At the DFT-r2SCAN level, an O atom (bonded to 1 In and 2 Ga; to 1 In, 2 Ga and 1 Zn without the defect; 2.73 Å from the defect) at an O vacancy holding one H (charge -1; as H on metal; the missing O was bonded to 2 In and 2 Zn; nearest metals Zn at 1.8 Å, In at 2.1 Å, Zn at 2.1 Å, In at 2.4 Å and Ga at 3.3 Å) in amorphous InGaZnO4 (cooled at 270 K/ps) (remark: not checked against measurements; a learned potential made the glass; it may ionize in a larger cell; metals trap two of the electrons, and in HSE06 such forms are almost never as stable as charge +1; without the cell's charged background, about 0.2 eV higher per unit of positive charge; with the core hole its sign may differ) shows an initial-state O 1s core-level shift (CLS) from the mean O binding energy in the defect-free film of -0.07 eV and an initial-state contribution to the O 1s binding energy shift, referenced to the same atom with no defect present of -0.16 eV.